{"compound": "GeTe", "space_group": "R3m", "system": "polar rhombohedral structure, in tension along [10-1-1], other stresses relaxed", "method": "r²SCAN", "shortest interatomic distance d(Ge–Te) at the highest stress for pairs that were neighbours before straining [Å]": 2.79, "maximum Ge–Te bond length at peak stress (bonds as defined in the unstrained crystal) [Å]": 3.66}